DFT results

Boltzmann equation in r²SCAN+rVV10 gives B5GeSi (Cm, No. 8) (temperature: 300) an isotropically averaged lattice contribution to the thermal conductivity at 300 K (vdW-corrected r2SCAN) of 69.0 W/(m·K), a κ_lat along the lowest-conductivity axis (T = 300 K, BTE, r²SCAN) of 61.42 W/(m·K), a lattice thermal conductivity anisotropy ratio κ_max/κ_min at 300 K (BTE, r2SCAN) of 1.20, a mean phonon Γ/ω at 300 K (r2SCAN BTE) of 0.36 % and a wave-like tunneling fraction of the lattice thermal conductivity at 300 K from the Boltzmann transport equation with r2SCAN of 0.21 %.